We ran r²SCAN on Al1 F5 K1 Rb1 in Pmmm, orthorhombic (+1.5% shear, axes [010] and [100]) and found that its E_strain is 0.181 meV/atom and its shear stress is 0.227 GPa.

We ran r²SCAN on double perovskite LiLa2NbO6 (+4.5% shear, axes [001] and [010]) and found that its E_strain is 5.471 meV/atom and its shear stress is 3.012 GPa.